Calculated properties

beta-MoMgO4 (C2/m, no. 12), O monovacancy by r2SCAN, against HSE06's band edges => donor ionization energy 1.81 eV, deepest defect transition level, from the nearer of the VBM and CBM 2.51 eV